First-principles data

According to AM05, half-Heusler TiNiSb has a lowest optical phonon at the zone centre (negative if imaginary) of 215.1 cm⁻¹.

At the PBEsol level, tetragonal WSi2 in I4/mmm (+1% [001] uniaxial strain) shows a lowest optical phonon at the zone centre (negative if imaginary) of 261.6 cm⁻¹.

According to PBE, Mg2PbSe3 in P-3m1 has a lowest optical phonon at the zone centre (negative if imaginary) of 55.37 cm⁻¹.

At the r2SCAN level, InTe in I4/mcm shows a lowest optical phonon at the zone centre (negative if imaginary) of -35.21 cm⁻¹.

At the MACE-MPA-0 (machine-learned potential) level, Sn2Se3S in R-3m shows a lowest optical phonon at the zone centre (negative if imaginary) of 49.37 cm⁻¹.

At the SevenNet-l3i5 (machine-learned potential) level, NbLaCa2O6 in Fm-3m shows a lowest optical phonon at the zone centre (negative if imaginary) of -235.8 cm⁻¹.

At the MACE-MPA-0+D3(BJ) (machine-learned potential) level, Sc2YN3 in C2/m ((001) biaxial strain, ε = +1.5%) shows a lowest optical phonon at the zone centre (negative if imaginary) of 165.5 cm⁻¹.

According to Stillinger-Weber (force field), HgCd2S3 in I-4m2 ((001) biaxial strain, ε = -1%) has a lowest optical phonon at the zone centre (negative if imaginary) of 81.58 cm⁻¹.

According to LDA, ZnSiN2 in P3m1 has a lowest optical phonon at the zone centre (negative if imaginary) of 162.4 cm⁻¹.

According to PBE, a sheet of PbO (+0.5% biaxial strain in its plane) has a lowest optical phonon at the zone centre (negative if imaginary) of 75.53 cm⁻¹.

According to PET-OMat-S (machine-learned potential), Co3Ag3Sn2 in Pmm2 has a lowest optical phonon at the zone centre (negative if imaginary) of 34.50 cm⁻¹.

According to PET-OMat-S+D3(BJ) (machine-learned potential), AlBNAs in P-6m2 has a lowest optical phonon at the zone centre (negative if imaginary) of -127.2 cm⁻¹.

According to PBE+D3(BJ), MoWS2Se2 in P-6m2 ((0001) biaxial strain, ε = +1%) has a lowest optical phonon at the zone centre (negative if imaginary) of 31.19 cm⁻¹.

According to PET-OMat-S (machine-learned potential), Zn2CuNi in Pmmm (+2.4% (010) biaxial strain, out-of-plane dimension fixed) has a lowest optical phonon at the zone centre (negative if imaginary) of 121.7 cm⁻¹.

According to PBE+D4, trigonal Te in P3121 (+2% biaxial strain in the (0001) plane) has a lowest optical phonon at the zone centre (negative if imaginary) of 82.47 cm⁻¹.

At the PBEsol level, ZrTaSi2 in R-3m ((0001) biaxial strain, ε = -2%) shows a lowest optical phonon at the zone centre (negative if imaginary) of 139.1 cm⁻¹.

At the r2SCAN level, LuTaO4 in R-3m shows a lowest optical phonon at the zone centre (negative if imaginary) of -55.03 cm⁻¹.

According to PBEsol, RuNi2Pb in Fm-3m has a lowest optical phonon at the zone centre (negative if imaginary) of 130.4 cm⁻¹.

At the MACE-MPA-0 (machine-learned potential) level, MgHgO2 in Amm2 shows a lowest optical phonon at the zone centre (negative if imaginary) of 42.31 cm⁻¹.

According to SevenNet-l3i5 (machine-learned potential), SnSi2Ge3 in P3m1 (+0.5% [0001] uniaxial strain) has a lowest optical phonon at the zone centre (negative if imaginary) of 53.06 cm⁻¹.

According to PET-OMAD-S+D3(BJ) (machine-learned potential), K2SrH2Br2 in P4/mmm (at 4 GPa) has a lowest optical phonon at the zone centre (negative if imaginary) of -377.0 cm⁻¹.

According to PBE, Y2GaInN4 in I-4m2 has a lowest optical phonon at the zone centre (negative if imaginary) of -205.0 cm⁻¹, a mean electronic relative permittivity of 9.328 and a long-wavelength refractive index (mean over directions) of 3.054.

At the MACE-MPA-0 (machine-learned potential) level, Sn2YKO6 in P4/mmm shows a lowest optical phonon at the zone centre (negative if imaginary) of -120.4 cm⁻¹.

At the SevenNet-0 (machine-learned potential) level, aragonite-type LaBO3 shows a lowest optical phonon at the zone centre (negative if imaginary) of 80.59 cm⁻¹.

According to r2SCAN+D3(BJ), beta-MgCl2 in P-3m1 ((0001) biaxial strain, ε = +1%) has a lowest optical phonon at the zone centre (negative if imaginary) of 162.1 cm⁻¹.

According to PET-OMAD-S+D3(BJ) (machine-learned potential), Hf2N2S in P-3m1 has a lowest optical phonon at the zone centre (negative if imaginary) of 120.7 cm⁻¹.

At the SevenNet-0 (machine-learned potential) level, CdSO3 in P21/m (in the PbSO3 lattice) shows a lowest optical phonon at the zone centre (negative if imaginary) of 11.99 cm⁻¹.

At the PET-OMAD-S (machine-learned potential) level, AlGa2NAs2 in I-4m2 shows a lowest optical phonon at the zone centre (negative if imaginary) of 72.64 cm⁻¹.

At the PBEsol level, wurtzite GaN in P63mc ((11-20) biaxial strain, ε = +2.4%) shows a lowest optical phonon at the zone centre (negative if imaginary) of 135.5 cm⁻¹, a mean electronic relative permittivity of 6.124 and a long-wavelength refractive index (mean over directions) of 2.475. Measurements on unstrained GaN (P63mc) find an electronic permittivity of 5.3. Measurements on unstrained GaN (hexagonal, P63mc) find a refractive index of 2.4.

At the r2SCAN level, InAs in P63/mmc shows a lowest optical phonon at the zone centre (negative if imaginary) of 69.30 cm⁻¹.

At the PBEsol level, BiCu in P63/mmc (+2.4% [1-100] uniaxial strain) shows a lowest optical phonon at the zone centre (negative if imaginary) of 59.51 cm⁻¹.

At the PET-MAD-S 1.6 (machine-learned potential) level, Ge5Si in P3m1 ((0001) biaxial strain, ε = -1%) shows a lowest optical phonon at the zone centre (negative if imaginary) of 57.36 cm⁻¹.